Calculated properties

Task: estimate the harmonic transition-state theory on optB88-vdW//rev-vdW-DF2 result for MoO2I2* dissociation to MoOI2* + O* on I/Mo(110) with 5.3 I atoms/nm² (1.12 nm² cell) (remark: the same calculation in rev-vdW-DF2 missed its lab check on clean surfaces' barriers; the barrier may be too high, as the path starts above the reactants' lowest state; the layer rearranges into a higher form than its reference, and a lower one may exist; may be too fast, as any rise to the separated fragments isn't counted).
Answer: log10 of the reactive sticking probability at 300 °C, assuming no blocking by the layer 0.0

Q: What does harmonic transition-state theory on optB88-vdW//rev-vdW-DF2 give for the reaction Rh(EtCp)(cod)* → Rh(cod)* + (EtCp)* on Rh(111) precovered with 5.7 NH per nm² (1.57 nm² cell, cod: 1,5-cyclooctadiene) (remark: the same calculation in rev-vdW-DF2 missed its lab check on clean surfaces' barriers; any barrier to entering the layer is left out; the saddle is mainly another motion than the bond's breaking; may be too fast, as any rise to the separated fragments isn't counted)?
A: The log10 of the reactive sticking probability at 300 °C, assuming no blocking by the layer is -5.2.

Q: What does harmonic transition-state theory on r2SCAN+rVV10//rev-vdW-DF2 give for the reaction Ir(CH2CHCH2)(CO)3* → Ir(CH2CHCH2)(CO)2* + CO* on Ir(211) precovered with 2.2 CH2CHCH2 per nm² (1.82 nm² cell) (remark: the same calculation in rev-vdW-DF2 missed its lab check on clean surfaces' barriers; may be too fast, as any rise to the separated fragments isn't counted)?
A: The log10 of the reactive sticking probability at 300 °C, assuming no blocking by the layer is 0.0.

Q: What does harmonic transition-state theory on optB88-vdW//rev-vdW-DF2 give for AlH(CH3)2_ad → AlH(CH3)_ad + CH3_ad on Cl-precovered Al3Ti(110) (Al-term., 10.0 Cl_ad/nm²) (1.4 nm² cell) (remark: the same calculation in rev-vdW-DF2 missed its lab check on clean surfaces' barriers; the layer has a lower arrangement that the search missed; the surface itself rearranges; may include a further rebuilding of the surface; any barrier to entering the layer is left out; only an estimate, as no saddle converged)?
A: The log10 of the reactive sticking probability at 300 °C, assuming no blocking by the layer is -3.5.

Task: estimate the harmonic transition-state theory on optB88-vdW//rev-vdW-DF2 result for the reaction Ti(CH3)2Cp2* → Ti(cyclo[CCHCHCHCH])(CH3)2(Cp)* + H* on Si-terminated C54-TiSi2(111) precovered with 8.8 Si per nm² (1.82 nm² cell) (remark: the same calculation in rev-vdW-DF2 missed its lab check on clean surfaces' barriers; the search may have missed a lower arrangement of the layer; may be too fast, as any rise to the separated fragments isn't counted).
Answer: log10 of the reactive sticking coefficient at 300 °C -5.3

Task: estimate the harmonic transition-state theory on r2SCAN+rVV10//rev-vdW-DF2 result for the reaction TiF4* → TiF3* + F* on Al-terminated γ-TiAl(110) precovered with 3.7 CH3CH(CH2)CH3 per nm² (1.37 nm² cell) (remark: the same calculation in rev-vdW-DF2 missed its lab check on clean surfaces' barriers; the surface itself rearranges; may include a further rebuilding of the surface; any barrier to entering the layer is left out; the slab's lower magnetic state isn't used; may be too fast, as any rise to the separated fragments isn't counted).
Answer: log10 of the reactive sticking probability at 300 °C, assuming no blocking by the layer 0.0

Q: What does harmonic transition-state theory on rev-vdW-DF2 give for SiCl4* → SiCl3* + Cl* over Si-terminated tetragonal WSi2(112) in the presence of 9.6 CO per nm² (1.24 nm² cell) (remark: this method missed its lab check on clean surfaces' barriers; the layer has a lower arrangement that the search missed; the barrier may be too high, as the path starts above the reactants' lowest state; the surface itself rearranges; counts from the reactant's rearranged layer; the top may be too high, as its layer is in a higher form than the reactant's; the search may have missed a lower arrangement of the layer; may include a further rebuilding of the surface; the layer is metastable; the barrier may be too low, as DFT didn't follow the whole path; may be too fast, as any rise to the separated fragments isn't counted)?
A: The log10 of the reactive sticking probability at 300 °C, assuming no blocking by the layer is -14.2.

Task: estimate the harmonic transition-state theory on optB88-vdW//rev-vdW-DF2 result for the splitting of surface-bound N2H4 into 2 surface-bound NH2 fragments on the (0001) face of ruthenium already carrying 2.9 CH2CHCH2 per square nanometer (1.02 nm² cell) (remark: the same calculation in rev-vdW-DF2 missed its lab check on clean surfaces' barriers; any barrier to entering the layer is left out).
Answer: log10 of the reactive sticking probability at 300 °C, assuming no blocking by the layer 0.0

Task: estimate the harmonic transition-state theory on RPBE//rev-vdW-DF2 result for the reaction SiH2Cl2* → SiHCl2* + H* on Ni-terminated δ-Ni2Si(100) (axes b < a < c) precovered with 5.7 Cl per nm² (1.05 nm² cell).
Answer: log10 of the reactive sticking probability at 300 °C, assuming no blocking by the layer -6.2

Task: estimate the harmonic transition-state theory on RPBE//rev-vdW-DF2 result for the decomposition of adsorbed NbBr5 to adsorbed NbBr4 and adsorbed Br on silicon-terminated NbSi2(10-12) with 13.7 preadsorbed silicon atoms per square nanometer (1.53 nm² cell) (remark: the layer has a lower arrangement that the search missed; the barrier may be too high, as the path starts above the reactants' lowest state; the surface itself rearranges; may be too fast, as any rise to the separated fragments isn't counted).
Answer: log10 of the reactive sticking coefficient at 300 °C -7.7

Task: estimate the harmonic transition-state theory on optB88-vdW//rev-vdW-DF2 result for SiH3CH3(ads) → SiH2CH3(ads) + H(ads) on Si-terminated CoSi2(111), acac-precovered at 3.4 nm⁻² (1.49 nm² cell, acac: acetylacetonate) (remark: the same calculation in rev-vdW-DF2 missed its lab check on clean surfaces' barriers; the layer has a lower arrangement that the search missed).
Answer: log10 of the reactive sticking probability at 300 °C, assuming no blocking by the layer -12.8

Q: What does harmonic transition-state theory on RPBE//rev-vdW-DF2 give for the decomposition of SiH2I2* to SiHI2* + H* over silicon-terminated TaSi2(10-12) with preadsorbed chlorine (9.2 atoms/nm²) (1.53 nm² cell) (remark: the layer has a lower arrangement that the search missed; the surface itself rearranges; counts from the reactant's rearranged layer; the top may be too high, as its layer is in a higher form than the reactant's; may include a further rebuilding of the surface; the layer is metastable)?
A: The log10 of the reactive sticking probability at 300 °C, assuming no blocking by the layer is -32.4.